[linear response in PBEsol] Hf2Zn in I4/mmm: total EPC strength = 0.47